DFT results

We ran AM05 on Cu₅Sn (space group R32) and found that its electronic density of states near the Fermi level (within about 0.2 eV) is 0.273 states/eV per atom.